Task: estimate the r²SCAN+U result for tetragonal copper beryllium cobalt oxide (CuBe2CoO4) (space group No. 82) (remark: without scattering by spins).
Answer: κL along a at 300 K (BTE, r2SCAN+U) 12.17 W/(m·K), κ_lat,b (300 K, BTE, r²SCAN+U) 12.17 W/(m·K), c-axis lattice thermal conductivity at 300 K from the Boltzmann transport equation with r2SCAN+U 10.90 W/(m·K), maximum directional κL at 300 K from the r2SCAN+U phonon Boltzmann transport equation 12.17 W/(m·K) and κl,avg (300 K, isotopically pure, BTE, r²SCAN+U) 11.83 W/(m·K)